Simulation summary

| formula | space group | system | functional | computed widest gap near the Fermi level [eV] | computed gap between filled and empty levels [eV] |
|---|---|---|---|---|---|
| hexagonal YGaO3 | P63cm | Al(Ga), site fraction 1/6 | PBEsol | 3.140 | 3.140 |